First-principles data

a Pca2_1 HfO2 (111) slab in vacuum (4 cation layers) (P along [001], double-sided H2O adsorption (4 per face) with 1 H⁺ removed at P+ and re-adsorbed at P−, all per 45 Å² cell) was studied in r²SCAN+rVV10 (remark: not checked against measurements), where its mean M–(μ_3-O) bond distance on the face with positive bound charge equals 2.12 angstrom, its average q_Bader of O bound to 3 cations (P+ face) equals -1.32 e, its mean M–(μ_4-O) bond distance on the face with positive bound charge equals 2.16 angstrom, its average q_Bader of O bound to 4 cations (P+ face) equals -1.33 e, its mean bond distance of OH with 1 neighboring cation at the surface with positive polarization charge equals 2.10 angstrom and its mean atoms-in-molecules (AIM) charge of OH linked to 1 cation on the positively poled face equals -0.68 e. a vacuum-separated Hf0.5Zr0.5O2 (-101) slab containing 8 cation layers and constructed from the monoclinic structure (space group P21/c) (Hf/Zr in alternate layers, double-sided adsorption, 1 H2O per side, cell area 35 Å²) was studied in r²SCAN+rVV10 (remark: not checked against measurements), where its mean d(M–O_3c) at the surface equals 2.10 angstrom, its mean Bader charge qB of μ_3-O at the surface equals -1.31 e, its avg. M–OH bond length (surface OH, bound to 1 cation) equals 1.98 angstrom, its average net charge from Bader analysis of surface OH coordinated to 1 metal center equals -0.65 e, its mean surface M–(μ_2-OH) distance equals 2.18 angstrom and its average Bader charge of surface OH bonded to 2 cations equals -0.68 e. Within r²SCAN+rVV10, a Pca2_1 ZrO2 (110) slab in vacuum (8 cation layers) (polar axis [001], F-substituted surfaces, 2 O per 37 Å² on each face exchanged for 2 F apiece) (remark: not checked against measurements) is found to have a mean d(M–O_3c) at the surface of 2.09 angstrom and a mean Bader charge qB of μ_3-O at the surface of -1.31 e.